Formula  Symmetry  System  Method  Remark  Result  experiment
FePt2Ni  P4/mmm, no. 123  -1.5% uniaxial strain along [001]  HSEsol  -  magnetic moment 1.42 μB/atom  -
Ba2SrHf3O9  P-3m1, no. 164  -  MACE-MPA-0 (machine-learned potential)  -  volume 14.6 Å³/atom  -
zinc(II) oxide  -  +1.5% shear strain between [0001] and [11-20]  r2SCAN-L  -  calculated band gap 0.90 eV  unstrained ZnO (P63mc): band gap 3.2 eV (300 K)
La2FeAlO6  I4/m, no. 87  +1.5% biaxial strain in the (001) plane  DFT-PBEsol  not the ground state; doubtful: two programs disagree under PBEsol  magnetic moment 0.50 μB/atom  -
Pt2IBr3  P1, no. 1  -  MVS  -  calculated smallest direct gap 1.996 eV  -
Cs2LiInCl6  Fm-3m  at 1 GPa  hybrid DFT (HSE06)  -  calculated smallest direct gap 4.399 eV  -
IrNi2Ag  R-3m, no. 166  -  DFT-PBEsol  -  bulk modulus 218 GPa  -
PdNiIn2  Fm-3m, no. 225  -  PET-OMAD-S (machine-learned potential)  -  volume 16.1 Å³/atom  -
SrBrI  C2/m, no. 12  -  rVV10  -  lattice constant a 15.02 Å; lattice constant b 4.679 Å; lattice constant c 8.043 Å; density 3.980 g/cm³; mean distance to the nearest neighbour 3.144 Å; mean distance from Br to its 3 nearest neighbours 3.070 Å  -
ScSb2Se2S2Br  C2/m  -  DFT (LDA)  without LO-TO splitting  highest zone-center phonon 293 cm-1  -
TaW2Nb  C2/m, no. 12  -  PBEsol+DMFT  -  largest lasting moment of a d shell in the paramagnet 0.080 μB; largest instantaneous moment of a d shell 1.707 μB; mass enhancement of the quasiparticles 1.024  -
YInCu2O4  R-3m, no. 166  1 + 1 superlattice  PET-OMat-S (machine-learned potential)  -  mean lattice thermal conductivity at 300 K 11.81 W/(m K); lattice thermal conductivity across the c axis at 300 K 10.87 W/(m K); lattice thermal conductivity along the c axis at 300 K 13.69 W/(m K); mean lattice thermal conductivity at 300 K with a single isotope of each element 11.93 W/(m K)  -
InGa2Al3As4Sb2  Cm  -1.5% uniaxial strain along [100]  PBEsol+D3(BJ)  doubtful: the gap is so narrow that the bands may be crossed or inverted  calculated smallest direct gap 0.117 eV  -
Ti2W5  R-3m, no. 166  -  hybrid DFT (HSE06)  -  formation energy 0.00 eV/atom  -
SnGe7As8Se8  P2, no. 3  -  rVV10  -  bulk modulus 28 GPa  -
Pb2SnSe2Te  P-3m1, no. 164  -  TM  -  volume 29.6 Å³/atom  -
CsLuS2  P6_3/mmc, no. 194  -  PET-OMat-S (machine-learned potential)  -  lowest optical phonon at the zone centre (negative if imaginary) 32.10 cm⁻¹  -
Sc3Cu2Zn  P4/mmm  -1% uniaxial strain along [110]  DFT (r2SCAN)  -  calculated band gap 0.00 eV  -
Na2HgCl2Br2  C2, no. 5  -  DFT (r2SCAN)  -  electron effective mass 0.46 m_e  -
Mg2Ru3In  Cmmm, no. 65  -  hybrid DFT (HSE06)  -  volume 15.5 Å³/atom  -
KLiMgTe2  P3m1, no. 156  -  SCAN0  -  calculated smallest direct gap 3.641 eV  -
TiCu5  F-43m, no. 216  -  DFT (r2SCAN)  -  formation energy -0.02 eV/atom  -
HfNiSi4  R-3m, no. 166  on the lattice of TiNiSi4  DFT (r2SCAN)  doubtful  Drude plasma energy (in the basal plane) 3.198 eV; Drude plasma energy (along c) 4.103 eV; resistivity times mean free path, ρλ (along c) 17.98 10⁻¹⁶ Ω m²  -
GaAlNP  P3m1  +1.5% uniaxial strain along [0001]  DFT-PBEsol  without LO-TO splitting  highest zone-center phonon 641 cm-1  -